DFT results

| Crystal | Symmetry | System | Theory | Calculated bandgap energy [eV] |
|---|---|---|---|---|
| HfVO4 | Pc, #7 | (0 1 0) surface, 9.9 Å film | DFT (PBE) | 0.16 |